{"compound": "bare α-Al2O3(0001)", "system": "surface Al atom (bonded to 3 O, and to Cl of the adsorbate; 0.3 Å above the adsorbate-free surface's top heavy atom) beside intact adsorbed BCl3, coverage 0.73 per nm²", "method": "r²SCAN on r²SCAN+rVV10 geometries", "remark": "at best metastable, as a reacted form is lower; a bond of the surface opens", "initial-state Bader charge of Al (no core hole) [e]": 2.46, "Bader atomic charge q(Al) in the core-hole final state, hole charge counted [e]": 2.87}
{"compound": "orthorhombic ZrAu₃", "space_group": "#59", "system": "with the a axis shorter than b", "method": "r²SCAN with spin–orbit coupling", "remark": "not checked against measurements", "electron-phonon coupling constant λ": 0.509, "electron–phonon transport coupling parameter λtr for current along a": 0.494, "electron–phonon transport coupling parameter λtr for current along b": 0.563, "transport EPC constant λtr (c axis)": 0.568, "ωln (log-averaged phonon frequency) [meV]": 8.69}
{"compound": "amorphous phase of HfSiO₄", "system": "one N2 molecule, at one cell's lowest site, centred 2.97 Å from the nearest atom of the undisturbed glass, closest contact N to O 2.84 Å, at rest", "method": "r²SCAN+rVV10", "remark": "a learned potential made the glass", "highest harmonic eigenfrequency of the guest with the glass immobilised [cm^-1]": 2490, "2nd highest guest harmonic frequency in the frozen-host approximation [cm^-1]": 170, "rigid-host harmonic frequency ω of guest mode 3 (in descending order of frequency) [cm^-1]": 160, "guest harm. vib. freq. (4th highest, glass fixed) [cm^-1]": 110, "guest harm. vib. freq. (5th highest, glass fixed) [cm^-1]": 90, "guest harm. vib. freq. (6th highest, glass fixed) [cm^-1]": 50}
{"compound": "zinc blende Si₀.₅Ge₀.₅", "system": "O interstitial defect (Oᵢ), an ordered alloy, in its lowest form at each charge", "method": "r2SCAN", "remark": "not checked against measurements", "lowest principal elastic dipole moment at charge 0 (positive sign: defect expands the lattice) [eV]": 2.2, "second-largest principal component of the elastic dipole tensor for charge state 0 (positive if the defect expands the lattice) [eV]": 2.5, "largest principal value of the elastic dipole tensor in charge state 0 (positive for lattice expansion) [eV]": 15.6}
{"compound": "amorphous In-Ga-O with In:Ga = 2:1", "system": "In atom (bonded to 5 O; 3.11 Å from the defect) at interstitial H (charge -1; as a hydroxyl; nearest metals Ga at 2.4 Å, In at 2.6 Å, In at 2.6 Å, Ga at 2.8 Å and In at 2.9 Å)", "method": "r2SCAN", "remark": "such values missed their lab check, which had only other elements; a learned potential made the glass; metals trap two of the electrons, and in HSE06 such forms are almost never as stable as charge +1", "¹¹⁵In NMR quadrupolar coupling parameter C_Q [MHz]": 111, "asymmetry ηQ of the quadrupole coupling tensor": 0.81}
{"compound": "w-Al₀.₆₇Sc₀.₃₃N:Y with Y at 16.7% of cation sites", "system": "(0001) film at +3% biaxial strain, one quasi-random Al24Sc16Y8N48 cell, single domain", "method": "LDA", "remark": "the same calculation in r2SCAN+rVV10 missed its lab check", "effective thin-film piezoelectric coefficient d33,f (substrate-clamped, along the surface normal) [pm/V]": 33.10}
{"compound": "beta-silicon nitride", "space_group": "#176", "system": "Au interstitial defect (Auᵢ), net spin 0 μB at charge +1 and 1 μB at charge 0", "method": "r2SCAN", "remark": "such values missed their lab check", "E(q = +1, Req of q = 0) − E(q = +1, Req of q = +1) [eV]": 0.89, "Huang–Rhys S of the final charge state +1 after a vertical transition at the geometry of charge state 0": 14, "energy of the effective phonon mode at charge +1, 1D configuration coordinate for the +1/0 transition [meV]": 57, "E(q = 0, Req of q = +1) − E(q = 0, Req of q = 0) [eV]": 0.96, "Huang–Rhys S of the final charge state 0 after a vertical transition at the geometry of charge state +1": 15, "energy of the effective phonon mode at charge 0, 1D configuration coordinate for the +1/0 transition [meV]": 57}
{"compound": "dried a-SiO₂ with strained, exposed Si atoms and 1.4 free OH groups per nm²", "system": "N atom (in H6NSi2; bonded to 2 Si, and to Si of the surface) of reacted trisilylamine (split into H6NSi2 (on Si) and SiH3 (on O)), coverage 0.69 per nm²", "method": "PBEsol ΔSCF on r²SCAN+rVV10 geometries", "remark": "not checked against measurements; one small patch, and a learned potential made the glass; the surface is metastable, as it has a lower form; other products may be lower", "N 1s BE shift from N with 3 bonded Si neighbors in SiH₃(NSi₂H₆) vapor [eV]": -0.32}